Relaxed structures from a DFT study of these cases:
- a 2-atom Fe cluster on hydroxylated monoclinic HfO2(-111), with 2.3 terminal OH and 2.3 bridging OH per nm²
- a single Fe adatom on hydroxylated monoclinic HfO2(-111), with 2.3 terminal OH and 2.3 bridging OH per nm²
- a 3-atom Fe cluster on hydroxylated monoclinic HfO2(-111), with 2.3 terminal OH and 2.3 bridging OH per nm²
- a 4-atom Fe cluster on hydroxylated monoclinic HfO2(-111), with 2.3 terminal OH and 2.3 bridging OH per nm²
- a 5-atom Fe cluster on hydroxylated monoclinic HfO2(-111), with 2.3 terminal OH and 2.3 bridging OH per nm²
- a 6-atom Fe cluster on hydroxylated monoclinic HfO2(-111), with 2.3 terminal OH and 2.3 bridging OH per nm²

They can include metastable forms and reference structures, such as a clean host or a free molecule. Learned potentials proposed many of the starting structures, and made any amorphous part.

A slab (Fe5H12Hf36O78, net moment 14 μB), relaxed in r2SCAN+rVV10 with the first 45 atoms held:
131
Lattice="11.8704 0 0 -4.9449 11.0328 0 0 0 29.8" pbc="T T F"
H 5.752 0.768 2.002
H 0.146 4.445 2.002
H 6.412 8.123 2.002
O 6.536 0.736 2.554
O 0.931 4.414 2.554
O 7.197 8.091 2.554
H 7.313 2.318 2.788
H 1.708 5.995 2.788
H -3.897 9.673 2.788
O 7.826 3.063 3.194
O 2.221 6.74 3.194
O -3.384 10.418 3.194
O 10.59 0.437 3.717
O 4.985 4.115 3.717
O -0.62 7.792 3.717
O 4.18 0.523 3.891
O -1.425 4.201 3.891
O 4.84 7.878 3.891
O 1.743 1.993 4.308
Hf 9.5 2.306 4.263
O 8.008 5.67 4.308
Hf 3.895 5.984 4.263
O 2.403 9.348 4.308
Hf -1.71 9.662 4.263
Hf 6.26 0.164 4.484
O 8.253 0.694 4.527
Hf 3.756 2.563 4.467
Hf 0.655 3.842 4.484
O 2.648 4.372 4.527
Hf -1.849 6.241 4.467
Hf 6.92 7.519 4.484
O -2.957 8.05 4.527
Hf 4.416 9.918 4.467
Hf 0.508 0.409 4.787
Hf 6.773 4.087 4.787
Hf 1.168 7.764 4.787
O 5.818 2.115 5.187
O 0.212 5.793 5.187
O 6.478 9.47 5.187
O -0.556 2.245 5.378
O 5.71 5.923 5.378
O 0.105 9.6 5.378
O 8.502 3.201 5.728
O 2.897 6.879 5.728
O -2.708 10.556 5.728
O 3.7 2.765 6.432
O -1.901 6.447 6.434
O 4.352 10.129 6.434
O 6.617 0.139 6.795
O 1.011 3.835 6.788
O 7.274 7.507 6.795
O 0.209 0.305 6.947
O 6.47 3.977 6.941
O 0.862 7.651 6.938
Hf 5.505 1.973 7.294
Hf -0.111 5.656 7.296
Hf 6.129 9.346 7.313
Hf 0.393 9.633 7.543
O 4.23 0.411 7.614
Hf -0.269 2.288 7.566
O -1.384 4.096 7.606
Hf 5.999 5.959 7.55
O 4.88 7.759 7.596
O 9.643 1.683 7.712
O 4.02 5.362 7.679
Hf 2.909 7.176 7.75
O -1.59 9.034 7.667
Hf -2.692 10.853 7.735
Hf 8.513 3.49 7.752
Hf 8.382 0.106 8.025
Hf 2.762 3.803 7.974
Hf -2.849 7.467 7.973
O 1.786 1.8 8.34
O 8.036 5.478 8.344
O 2.409 9.146 8.354
O 7.249 1.946 8.485
O 1.631 5.638 8.521
O -3.968 9.312 8.513
O 4.545 3.008 8.837
O -1.057 6.678 8.855
O 5.175 10.298 8.856
O -0.217 2.639 9.591
O 5.988 6.217 9.591
O 0.348 9.848 9.596
O 8.802 3.572 9.935
O 3.211 7.225 9.921
O -2.375 10.89 9.896
O 2.435 3.67 10.081
O -3.189 7.346 10.082
O 3.058 10.963 10.132
Hf 1.493 1.696 10.457
Hf 7.736 5.357 10.492
Hf 2.101 9.037 10.491
O 5.566 1.384 10.701
Hf -3.615 9.303 10.715
O 0.263 0.121 10.845
Hf 7.553 1.935 10.83
Hf 4.486 3.214 10.799
O -0.001 5.088 10.793
Hf 1.99 5.617 10.799
Hf -1.114 6.904 10.815
O 6.264 8.727 10.797
Hf 5.157 10.573 10.92
O 6.477 3.785 10.957
O 0.898 7.454 11.039
Hf -0.605 10.836 11.049
Hf -1.288 3.526 11.061
Hf 5.009 7.122 11.085
O 9.727 1.588 11.18
O 4.048 5.25 11.415
O -1.601 8.928 11.426
O 3.253 1.662 11.577
O -2.345 5.385 11.575
O 3.834 8.887 11.708
O 6.698 6.333 12.122
O 1.079 10.103 12.116
O 0.447 2.692 12.186
H 0.977 3.501 12.511
H 1.603 10.842 12.511
H 7.178 6.997 12.642
O 7.476 1.505 12.707
O 1.705 4.915 12.712
O -3.922 9.073 12.808
Fe 9.214 0.986 13.182
H 2.494 4.875 13.26
H -3.115 9.057 13.332
Fe 6.44 10.23 13.368
Fe 4.207 9.569 13.456
Fe -0.44 1.556 13.677
H 4.102 9.665 15.126
Fe 5.235 11.028 15.054

A slab (Fe5H12Hf36O78, net moment 16 μB), relaxed in r2SCAN+rVV10 with the first 45 atoms held:
131
Lattice="11.8704 0 0 -4.9449 11.0328 0 0 0 29.8" pbc="T T F"
H 5.752 0.768 2.002
H 0.146 4.445 2.002
H 6.412 8.123 2.002
O 6.536 0.736 2.554
O 0.931 4.414 2.554
O 7.197 8.091 2.554
H 7.313 2.318 2.788
H 1.708 5.995 2.788
H -3.897 9.673 2.788
O 7.826 3.063 3.194
O 2.221 6.74 3.194
O -3.384 10.418 3.194
O 10.59 0.437 3.717
O 4.985 4.115 3.717
O -0.62 7.792 3.717
O 4.18 0.523 3.891
O -1.425 4.201 3.891
O 4.84 7.878 3.891
O 1.743 1.993 4.308
Hf 9.5 2.306 4.263
O 8.008 5.67 4.308
Hf 3.895 5.984 4.263
O 2.403 9.348 4.308
Hf -1.71 9.662 4.263
Hf 6.26 0.164 4.484
O 8.253 0.694 4.527
Hf 3.756 2.563 4.467
Hf 0.655 3.842 4.484
O 2.648 4.372 4.527
Hf -1.849 6.241 4.467
Hf 6.92 7.519 4.484
O -2.957 8.05 4.527
Hf 4.416 9.918 4.467
Hf 0.508 0.409 4.787
Hf 6.773 4.087 4.787
Hf 1.168 7.764 4.787
O 5.818 2.115 5.187
O 0.212 5.793 5.187
O 6.478 9.47 5.187
O -0.556 2.245 5.378
O 5.71 5.923 5.378
O 0.105 9.6 5.378
O 8.502 3.201 5.728
O 2.897 6.879 5.728
O -2.708 10.556 5.728
O 3.705 2.758 6.429
O -1.908 6.436 6.427
O 4.358 10.133 6.443
O 6.627 0.153 6.812
O 1.003 3.824 6.789
O 7.27 7.519 6.795
O 0.203 0.303 6.949
O 6.47 3.967 6.941
O 0.862 7.656 6.939
Hf 5.503 1.97 7.286
Hf -0.11 5.651 7.286
Hf 6.131 9.355 7.324
Hf 5.997 5.958 7.539
O 4.23 0.413 7.598
Hf -0.28 2.278 7.592
O -1.383 4.088 7.618
O 4.88 7.764 7.596
Hf 0.392 9.639 7.577
O 9.616 1.679 7.705
O 4.022 5.352 7.671
Hf 2.908 7.175 7.743
O -1.587 9.042 7.683
Hf -2.687 10.868 7.735
Hf 8.521 3.499 7.751
Hf 8.388 0.088 8.038
Hf 2.759 3.792 7.96
Hf -2.846 7.47 7.956
O 1.775 1.803 8.338
O 8.033 5.475 8.328
O 2.42 9.143 8.357
O 7.231 1.951 8.546
O 1.627 5.629 8.498
O -3.959 9.331 8.517
O 4.555 2.98 8.838
O -1.058 6.674 8.82
O 5.177 10.306 8.898
O -0.274 2.528 9.622
O 5.984 6.22 9.567
O 0.363 9.894 9.617
O 8.785 3.57 9.934
O 3.204 7.18 9.886
O -2.358 10.943 9.921
O 2.443 3.671 10.049
O -3.2 7.325 10.042
O 3.025 10.977 10.15
Hf 1.446 1.703 10.477
Hf 7.74 5.378 10.486
Hf 2.114 9.018 10.494
Hf 7.553 1.957 10.717
Hf 1.984 5.618 10.747
Hf -3.571 9.281 10.696
Hf 4.493 3.264 10.787
O -0.004 5.083 10.761
Hf -1.103 6.879 10.778
O 6.286 8.727 10.803
O 0.232 0.072 10.95
O 5.558 1.406 10.869
O 6.482 3.794 10.963
Hf 5.005 7.145 11.043
O 0.908 7.432 10.993
Hf 5.116 10.505 10.985
Hf -0.643 10.814 11.143
O 9.615 1.545 11.193
Hf -1.306 3.531 11.163
O -1.546 8.866 11.316
O 4.047 5.255 11.413
O -2.356 5.397 11.56
O 3.882 8.911 11.578
O 3.242 1.801 11.682
O 0.597 2.876 12.041
O 6.675 6.356 12.111
O 1.079 10 12.135
H 1.107 3.728 12.405
H 7.183 7.074 12.542
O 1.721 4.985 12.709
O -3.817 8.772 12.747
H 1.62 10.61 12.656
O 7.53 1.711 12.815
H -2.939 8.685 13.141
Fe -4.268 10.736 13.059
Fe 9.518 1.774 13.214
H 2.534 4.913 13.218
Fe 2.495 1.073 13.365
H 6.863 2.131 13.363
Fe -0.079 1.89 13.66
Fe 5.498 10.907 14.058

A slab (Fe5H12Hf36O78, net moment 14 μB), relaxed in r2SCAN+rVV10 with the first 45 atoms held:
131
Lattice="11.8704 0 0 -4.9449 11.0328 0 0 0 29.8" pbc="T T F"
H 5.752 0.768 2.002
H 0.146 4.445 2.002
H 6.412 8.123 2.002
O 6.536 0.736 2.554
O 0.931 4.414 2.554
O 7.197 8.091 2.554
H 7.313 2.318 2.788
H 1.708 5.995 2.788
H -3.897 9.673 2.788
O 7.826 3.063 3.194
O 2.221 6.74 3.194
O -3.384 10.418 3.194
O 10.59 0.437 3.717
O 4.985 4.115 3.717
O -0.62 7.792 3.717
O 4.18 0.523 3.891
O -1.425 4.201 3.891
O 4.84 7.878 3.891
O 1.743 1.993 4.308
Hf 9.5 2.306 4.263
O 8.008 5.67 4.308
Hf 3.895 5.984 4.263
O 2.403 9.348 4.308
Hf -1.71 9.662 4.263
Hf 6.26 0.164 4.484
O 8.253 0.694 4.527
Hf 3.756 2.563 4.467
Hf 0.655 3.842 4.484
O 2.648 4.372 4.527
Hf -1.849 6.241 4.467
Hf 6.92 7.519 4.484
O -2.957 8.05 4.527
Hf 4.416 9.918 4.467
Hf 0.508 0.409 4.787
Hf 6.773 4.087 4.787
Hf 1.168 7.764 4.787
O 5.818 2.115 5.187
O 0.212 5.793 5.187
O 6.478 9.47 5.187
O -0.556 2.245 5.378
O 5.71 5.923 5.378
O 0.105 9.6 5.378
O 8.502 3.201 5.728
O 2.897 6.879 5.728
O -2.708 10.556 5.728
O 3.716 2.779 6.433
O -1.897 6.468 6.431
O 4.352 10.14 6.432
O 6.63 0.158 6.81
O 1.014 3.833 6.794
O 7.277 7.518 6.789
O 0.861 7.656 6.937
O 0.204 0.308 6.952
O 6.472 3.97 6.952
Hf 5.505 1.97 7.289
Hf -0.111 5.661 7.293
Hf 6.129 9.349 7.317
Hf 6 5.966 7.542
Hf 0.396 9.644 7.546
O 4.223 0.41 7.567
Hf -0.275 2.292 7.589
O -1.388 4.098 7.564
O 4.872 7.751 7.553
O 9.628 1.687 7.733
Hf 8.523 3.509 7.746
O 4.032 5.342 7.713
Hf 2.91 7.173 7.745
O -1.576 9.042 7.7
Hf -2.697 10.858 7.74
Hf 8.399 0.087 8.039
Hf 2.759 3.789 7.976
Hf -2.852 7.484 7.975
O 1.783 1.802 8.338
O 8.041 5.5 8.321
O 2.404 9.137 8.358
O 1.627 5.635 8.512
O -3.972 9.32 8.519
O 7.24 1.958 8.553
O 4.525 2.898 8.869
O -1.072 6.662 8.852
O 5.151 10.25 8.862
O -0.226 2.654 9.606
O 6.017 6.292 9.566
O 0.391 9.979 9.595
O 8.838 3.621 9.896
O 3.233 7.208 9.894
O -2.367 10.891 9.901
O 2.447 3.689 10.077
O -3.18 7.372 10.093
O 3.038 10.98 10.155
Hf 1.484 1.71 10.458
Hf 7.759 5.39 10.46
Hf 2.138 9.03 10.497
Hf 7.609 2.007 10.716
Hf -3.612 9.336 10.749
Hf 4.493 3.229 10.811
O 6.465 3.831 10.77
O 0.001 5.108 10.825
Hf 1.993 5.628 10.774
Hf -1.111 6.908 10.81
O 0.252 0.143 10.87
O 0.896 7.466 10.941
O 6.285 8.727 10.855
Hf 5.144 10.576 10.973
O 5.677 1.431 11.073
O 9.699 1.605 11.105
Hf 5.012 7.133 11.066
Hf -0.595 10.839 11.075
Hf -1.29 3.539 11.15
O 4.07 5.245 11.414
O -1.579 8.945 11.431
O 3.27 1.659 11.544
O -2.353 5.407 11.587
O 3.807 8.821 11.739
O 0.583 2.772 12.134
O 6.676 6.289 12.137
O 1.039 9.961 12.15
H 1.096 3.602 12.443
O 8.004 2.587 12.68
O 1.747 5.006 12.72
H 7.173 6.916 12.678
H 1.612 10.531 12.689
O -3.855 9.391 12.855
Fe 9.533 1.318 13.118
H 2.559 4.956 13.233
H 7.48 3.122 13.279
Fe 4.313 9.952 13.337
H -3.055 9.299 13.381
Fe 6.574 10.675 13.378
Fe -0.255 2 13.823
Fe 10.267 0.43 15.084

A slab (Fe5H12Hf36O78, net moment 16 μB), relaxed in r2SCAN+rVV10 with the first 45 atoms held:
131
Lattice="11.8704 0 0 -4.9449 11.0328 0 0 0 29.8" pbc="T T F"
H 5.752 0.768 2.002
H 0.146 4.445 2.002
H 6.412 8.123 2.002
O 6.536 0.736 2.554
O 0.931 4.414 2.554
O 7.197 8.091 2.554
H 7.313 2.318 2.788
H 1.708 5.995 2.788
H -3.897 9.673 2.788
O 7.826 3.063 3.194
O 2.221 6.74 3.194
O -3.384 10.418 3.194
O 10.59 0.437 3.717
O 4.985 4.115 3.717
O -0.62 7.792 3.717
O 4.18 0.523 3.891
O -1.425 4.201 3.891
O 4.84 7.878 3.891
O 1.743 1.993 4.308
Hf 9.5 2.306 4.263
O 8.008 5.67 4.308
Hf 3.895 5.984 4.263
O 2.403 9.348 4.308
Hf -1.71 9.662 4.263
Hf 6.26 0.164 4.484
O 8.253 0.694 4.527
Hf 3.756 2.563 4.467
Hf 0.655 3.842 4.484
O 2.648 4.372 4.527
Hf -1.849 6.241 4.467
Hf 6.92 7.519 4.484
O -2.957 8.05 4.527
Hf 4.416 9.918 4.467
Hf 0.508 0.409 4.787
Hf 6.773 4.087 4.787
Hf 1.168 7.764 4.787
O 5.818 2.115 5.187
O 0.212 5.793 5.187
O 6.478 9.47 5.187
O -0.556 2.245 5.378
O 5.71 5.923 5.378
O 0.105 9.6 5.378
O 8.502 3.201 5.728
O 2.897 6.879 5.728
O -2.708 10.556 5.728
O 3.708 2.787 6.432
O -1.914 6.458 6.43
O 4.374 10.134 6.433
O 6.618 0.158 6.795
O 1.012 3.835 6.788
O 7.288 7.51 6.807
O 0.207 0.296 6.949
O 6.466 3.977 6.937
O 0.863 7.662 6.952
Hf 5.495 1.984 7.295
Hf -0.132 5.668 7.311
Hf 6.162 9.326 7.288
Hf -0.265 2.288 7.545
Hf 6 5.963 7.547
O 4.217 0.421 7.57
O -1.391 4.075 7.565
O 4.886 7.766 7.578
Hf 0.386 9.646 7.586
O 9.635 1.669 7.709
Hf 8.516 3.495 7.748
O 4.028 5.361 7.691
Hf 2.909 7.178 7.74
O -1.582 9.042 7.727
Hf -2.687 10.866 7.745
Hf 8.364 0.115 7.977
Hf 2.756 3.802 7.976
Hf -2.815 7.444 8.029
O 1.772 1.82 8.328
O 2.446 9.159 8.332
O 8.01 5.458 8.356
O 7.234 1.96 8.518
O 1.638 5.636 8.51
O -3.971 9.315 8.54
O -1.114 6.578 8.849
O 4.537 2.984 8.858
O 5.192 10.274 8.864
O -0.257 2.602 9.575
O 5.991 6.276 9.598
O 0.439 10.021 9.6
O 8.832 3.542 9.916
O 3.251 7.21 9.896
O -2.384 10.975 9.906
O 8.051 0.006 10.075
O 2.424 3.688 10.093
O -3.236 7.297 10.142
Hf 1.488 1.712 10.472
Hf 7.739 5.354 10.498
Hf 2.145 9.061 10.453
Hf 1.991 5.654 10.741
Hf -3.61 9.353 10.705
O 0.206 0.144 10.823
O 5.603 1.418 10.824
Hf 7.596 1.941 10.786
Hf 4.494 3.225 10.818
O 0.018 5.051 10.83
O 0.907 7.491 10.769
Hf 5.149 10.581 10.811
Hf -1.116 6.903 10.939
O 6.504 3.779 10.966
O 6.314 8.774 11.002
Hf -1.252 3.464 11.071
Hf 5.005 7.157 11.072
O -1.537 8.95 11.072
Hf -0.627 10.877 11.14
O 9.67 1.57 11.41
O 4.019 5.26 11.432
O 3.252 1.716 11.588
O 3.923 9.012 11.551
O 9.45 5.227 11.711
O 0.413 2.63 12.134
O 6.647 6.292 12.146
O 1.214 10.083 12.15
H 1.733 10.91 12.464
O 7.343 1.277 12.716
H 0.899 3.244 12.7
H 7.202 6.831 12.731
O -3.33 9.671 12.741
O 1.722 5.681 12.843
Fe -1.733 8.521 13.165
H 8.138 1.244 13.256
H 2.514 5.601 13.384
Fe 0.202 6.846 13.404
H -3.895 10.092 13.391
Fe -2.007 6.154 13.55
Fe 0.338 9.226 13.812
Fe -0.99 7.628 15.22

A slab (Fe5H12Hf36O78, net moment 14 μB), relaxed in r2SCAN+rVV10 with the first 45 atoms held:
131
Lattice="11.8704 0 0 -4.9449 11.0328 0 0 0 29.8" pbc="T T F"
H 5.752 0.768 2.002
H 0.146 4.445 2.002
H 6.412 8.123 2.002
O 6.536 0.736 2.554
O 0.931 4.414 2.554
O 7.197 8.091 2.554
H 7.313 2.318 2.788
H 1.708 5.995 2.788
H -3.897 9.673 2.788
O 7.826 3.063 3.194
O 2.221 6.74 3.194
O -3.384 10.418 3.194
O 10.59 0.437 3.717
O 4.985 4.115 3.717
O -0.62 7.792 3.717
O 4.18 0.523 3.891
O -1.425 4.201 3.891
O 4.84 7.878 3.891
O 1.743 1.993 4.308
Hf 9.5 2.306 4.263
O 8.008 5.67 4.308
Hf 3.895 5.984 4.263
O 2.403 9.348 4.308
Hf -1.71 9.662 4.263
Hf 6.26 0.164 4.484
O 8.253 0.694 4.527
Hf 3.756 2.563 4.467
Hf 0.655 3.842 4.484
O 2.648 4.372 4.527
Hf -1.849 6.241 4.467
Hf 6.92 7.519 4.484
O -2.957 8.05 4.527
Hf 4.416 9.918 4.467
Hf 0.508 0.409 4.787
Hf 6.773 4.087 4.787
Hf 1.168 7.764 4.787
O 5.818 2.115 5.187
O 0.212 5.793 5.187
O 6.478 9.47 5.187
O -0.556 2.245 5.378
O 5.71 5.923 5.378
O 0.105 9.6 5.378
O 8.502 3.201 5.728
O 2.897 6.879 5.728
O -2.708 10.556 5.728
O 3.701 2.767 6.431
O -1.901 6.449 6.435
O 4.352 10.13 6.432
O 6.618 0.137 6.795
O 1.011 3.837 6.791
O 7.275 7.506 6.793
O 0.209 0.306 6.948
O 6.47 3.979 6.94
O 0.862 7.651 6.937
Hf 5.503 1.972 7.294
Hf -0.111 5.657 7.297
Hf 6.132 9.344 7.309
Hf 5.999 5.958 7.549
Hf 0.393 9.632 7.544
O 4.23 0.41 7.615
Hf -0.269 2.288 7.574
O -1.384 4.096 7.601
O 4.88 7.758 7.592
O 9.643 1.683 7.716
O 4.02 5.362 7.684
Hf 2.911 7.177 7.748
O -1.589 9.033 7.67
Hf -2.694 10.853 7.735
Hf 8.514 3.492 7.752
Hf 8.38 0.106 8.02
Hf 2.762 3.8 7.974
Hf -2.849 7.468 7.973
O 1.787 1.798 8.341
O 8.035 5.478 8.344
O 2.408 9.142 8.355
O 7.249 1.947 8.48
O 1.631 5.641 8.525
O -3.968 9.312 8.511
O 4.543 3 8.836
O 5.173 10.289 8.849
O -1.057 6.676 8.857
O -0.213 2.643 9.595
O 5.991 6.227 9.588
O 0.351 9.85 9.597
O 8.803 3.578 9.939
O 3.215 7.232 9.926
O -2.374 10.886 9.897
O 2.439 3.672 10.079
O -3.188 7.348 10.083
O 3.051 10.961 10.125
Hf 1.49 1.698 10.462
Hf 7.739 5.359 10.491
Hf 2.106 9.039 10.494
O 5.567 1.384 10.706
Hf -3.609 9.304 10.721
O 0.261 0.118 10.844
Hf 7.555 1.942 10.817
Hf 4.486 3.216 10.796
O -0.001 5.087 10.797
Hf 1.99 5.617 10.794
Hf -1.112 6.902 10.818
O 6.269 8.724 10.798
O 6.472 3.792 10.939
Hf 5.157 10.571 10.9
O 0.902 7.453 11.036
Hf -0.606 10.838 11.049
O 9.729 1.575 11.133
Hf -1.291 3.523 11.084
Hf 5.012 7.124 11.079
O 4.046 5.253 11.415
O -1.597 8.925 11.428
O 3.255 1.663 11.575
O -2.347 5.389 11.578
O 3.846 8.907 11.715
O 6.692 6.328 12.127
O 1.079 10.1 12.121
O 0.476 2.703 12.18
H 1.008 3.528 12.495
H 1.604 10.829 12.522
O 7.508 1.562 12.7
O 1.716 4.898 12.71
H 7.17 6.978 12.662
O -3.907 9.153 12.818
Fe 9.266 1.08 13.144
H 2.513 4.846 13.245
H -3.102 9.111 13.345
Fe 6.482 10.345 13.373
Fe 4.242 9.631 13.451
Fe -0.417 1.686 13.71
Fe 10.19 0.073 15.038
H 4.115 9.743 15.117

A slab (Fe5H12Hf36O78, net moment 14 μB), relaxed in PBEsol with the first 45 atoms held:
131
Lattice="11.8704 0 0 -4.9449 11.0328 0 0 0 29.8" pbc="T T F"
H 5.752 0.768 2.002
H 0.146 4.445 2.002
H 6.412 8.123 2.002
O 6.536 0.736 2.554
O 0.931 4.414 2.554
O 7.197 8.091 2.554
H 7.313 2.318 2.788
H 1.708 5.995 2.788
H -3.897 9.673 2.788
O 7.826 3.063 3.194
O 2.221 6.74 3.194
O -3.384 10.418 3.194
O 10.59 0.437 3.717
O 4.985 4.115 3.717
O -0.62 7.792 3.717
O 4.18 0.523 3.891
O -1.425 4.201 3.891
O 4.84 7.878 3.891
O 1.743 1.993 4.308
Hf 9.5 2.306 4.263
O 8.008 5.67 4.308
Hf 3.895 5.984 4.263
O 2.403 9.348 4.308
Hf -1.71 9.662 4.263
Hf 6.26 0.164 4.484
O 8.253 0.694 4.527
Hf 3.756 2.563 4.467
Hf 0.655 3.842 4.484
O 2.648 4.372 4.527
Hf -1.849 6.241 4.467
Hf 6.92 7.519 4.484
O -2.957 8.05 4.527
Hf 4.416 9.918 4.467
Hf 0.508 0.409 4.787
Hf 6.773 4.087 4.787
Hf 1.168 7.764 4.787
O 5.818 2.115 5.187
O 0.212 5.793 5.187
O 6.478 9.47 5.187
O -0.556 2.245 5.378
O 5.71 5.923 5.378
O 0.105 9.6 5.378
O 8.502 3.201 5.728
O 2.897 6.879 5.728
O -2.708 10.556 5.728
O 3.707 2.763 6.43
O -1.904 6.446 6.428
O 4.36 10.139 6.439
O 6.628 0.157 6.81
O 1.007 3.837 6.792
O 7.27 7.519 6.795
O 0.202 0.304 6.947
O 6.473 3.969 6.939
O 0.867 7.654 6.938
Hf 5.501 1.965 7.28
Hf -0.116 5.651 7.278
Hf 6.137 9.349 7.309
Hf 5.999 5.959 7.541
O 4.227 0.413 7.579
Hf -0.271 2.286 7.589
O -1.389 4.092 7.595
O 4.878 7.762 7.582
Hf 0.391 9.644 7.579
O 9.621 1.684 7.72
O 4.018 5.354 7.686
Hf 2.91 7.183 7.736
O -1.584 9.046 7.694
Hf -2.697 10.877 7.746
Hf 8.517 3.502 7.753
Hf 8.383 0.098 8.033
Hf 2.76 3.781 7.97
Hf -2.845 7.478 7.967
O 1.766 1.812 8.342
O 8.024 5.481 8.33
O 2.413 9.146 8.353
O 7.228 1.952 8.545
O 1.627 5.632 8.518
O -3.959 9.325 8.507
O 4.557 2.97 8.839
O -1.054 6.664 8.822
O 5.167 10.292 8.882
O -0.261 2.587 9.608
O 5.972 6.215 9.574
O 0.362 9.904 9.616
O 8.778 3.582 9.93
O 3.212 7.199 9.88
O -2.339 10.957 9.908
O -3.185 7.317 10.049
O 2.454 3.68 10.06
O 3.018 10.979 10.139
Hf 1.424 1.718 10.535
Hf 7.746 5.384 10.491
Hf 2.107 9.032 10.495
Hf 7.556 1.973 10.71
Hf 1.993 5.645 10.679
Hf -3.561 9.301 10.694
Hf 4.497 3.257 10.788
O 0.018 5.11 10.801
Hf -1.109 6.879 10.78
O 6.282 8.729 10.799
O 0.2 0.076 10.85
O 5.559 1.416 10.886
Hf 5.103 10.499 10.935
O 6.481 3.801 10.986
O 0.918 7.439 11.007
O 9.623 1.541 11.118
Hf 5.017 7.152 11.052
Hf -0.661 10.812 11.15
Hf -1.272 3.516 11.16
O -1.524 8.866 11.326
O 4.004 5.269 11.451
O -2.342 5.384 11.57
O 3.885 8.924 11.589
O 3.254 1.819 11.707
O 0.55 2.889 12.049
O 6.685 6.383 12.108
O 1.089 10.02 12.132
H 7.209 7.149 12.494
H 1.243 4.069 12.608
H 1.648 10.698 12.571
O -3.836 8.675 12.731
O 7.583 1.624 12.8
O 1.737 4.98 12.772
Fe -4.245 10.646 12.828
Fe 9.56 1.662 13.107
H 2.629 4.79 13.121
H -2.958 8.603 13.152
Fe 2.407 0.999 13.255
H 6.907 1.965 13.408
Fe -0.066 1.833 13.49
Fe 10.688 0.019 14.105

A slab (Fe5H12Hf36O78, net moment 14 μB), relaxed in rev-vdW-DF2 with the first 45 atoms held:
131
Lattice="11.8704 0 0 -4.9449 11.0328 0 0 0 29.8" pbc="T T F"
H 5.752 0.768 2.002
H 0.146 4.445 2.002
H 6.412 8.123 2.002
O 6.536 0.736 2.554
O 0.931 4.414 2.554
O 7.197 8.091 2.554
H 7.313 2.318 2.788
H 1.708 5.995 2.788
H -3.897 9.673 2.788
O 7.826 3.063 3.194
O 2.221 6.74 3.194
O -3.384 10.418 3.194
O 10.59 0.437 3.717
O 4.985 4.115 3.717
O -0.62 7.792 3.717
O 4.18 0.523 3.891
O -1.425 4.201 3.891
O 4.84 7.878 3.891
O 1.743 1.993 4.308
Hf 9.5 2.306 4.263
O 8.008 5.67 4.308
Hf 3.895 5.984 4.263
O 2.403 9.348 4.308
Hf -1.71 9.662 4.263
Hf 6.26 0.164 4.484
O 8.253 0.694 4.527
Hf 3.756 2.563 4.467
Hf 0.655 3.842 4.484
O 2.648 4.372 4.527
Hf -1.849 6.241 4.467
Hf 6.92 7.519 4.484
O -2.957 8.05 4.527
Hf 4.416 9.918 4.467
Hf 0.508 0.409 4.787
Hf 6.773 4.087 4.787
Hf 1.168 7.764 4.787
O 5.818 2.115 5.187
O 0.212 5.793 5.187
O 6.478 9.47 5.187
O -0.556 2.245 5.378
O 5.71 5.923 5.378
O 0.105 9.6 5.378
O 8.502 3.201 5.728
O 2.897 6.879 5.728
O -2.708 10.556 5.728
O 3.7 2.759 6.445
O -1.91 6.44 6.441
O 4.356 10.139 6.458
O 6.631 0.154 6.83
O 1.009 3.825 6.805
O 7.274 7.521 6.81
O 0.201 0.3 6.966
O 6.47 3.963 6.958
O 0.864 7.654 6.957
Hf 5.5 1.969 7.302
Hf -0.11 5.652 7.301
Hf 6.132 9.352 7.337
O 4.225 0.41 7.615
Hf -0.275 2.28 7.616
O -1.389 4.088 7.629
Hf 5.999 5.958 7.564
O 4.875 7.762 7.608
Hf 0.393 9.64 7.609
O 9.618 1.674 7.735
O 4.021 5.345 7.696
O -1.587 9.036 7.705
Hf 8.514 3.494 7.768
Hf 2.902 7.169 7.762
Hf -2.695 10.861 7.758
Hf 2.756 3.782 8
Hf -2.847 7.464 7.993
Hf 8.384 0.082 8.071
O 1.772 1.798 8.374
O 8.027 5.474 8.356
O 2.418 9.139 8.391
O 1.623 5.623 8.54
O 7.224 1.946 8.587
O -3.966 9.322 8.557
O 4.555 2.963 8.881
O -1.052 6.664 8.858
O 5.176 10.289 8.935
O 5.977 6.227 9.606
O -0.263 2.552 9.657
O 0.361 9.895 9.663
O 3.209 7.185 9.929
O 8.79 3.575 9.964
O -2.346 10.943 9.953
O 2.441 3.663 10.105
O -3.192 7.311 10.092
O 3.017 10.966 10.201
Hf 1.448 1.693 10.54
Hf 7.739 5.378 10.534
Hf 2.111 9.012 10.548
Hf 7.554 1.961 10.766
Hf 4.489 3.252 10.842
O -0.002 5.07 10.814
Hf 1.986 5.616 10.802
Hf -1.108 6.864 10.83
Hf -3.566 9.284 10.756
O 6.286 8.721 10.868
O 0.21 0.081 10.96
O 5.567 1.399 10.951
O 6.477 3.796 11.002
Hf 5.108 10.498 11.017
Hf 5.006 7.136 11.108
O 0.905 7.425 11.058
O 9.631 1.534 11.192
Hf -1.304 3.508 11.204
Hf -0.655 10.806 11.217
O -1.534 8.855 11.383
O 4.039 5.247 11.486
O -2.357 5.375 11.642
O 3.878 8.909 11.672
O 3.238 1.787 11.75
O 0.569 2.872 12.15
O 6.674 6.342 12.178
O 1.076 9.977 12.21
H 1.103 3.751 12.506
H 7.2 7.078 12.596
O 1.709 4.977 12.784
O -3.814 8.645 12.816
H 1.616 10.575 12.76
O 7.597 1.809 12.885
Fe -4.242 10.603 12.997
Fe 9.572 1.725 13.218
H -2.933 8.553 13.226
H 2.533 4.885 13.29
Fe 2.445 0.973 13.377
H 6.937 2.223 13.464
Fe -0.065 1.812 13.699
Fe 5.685 11 14.177
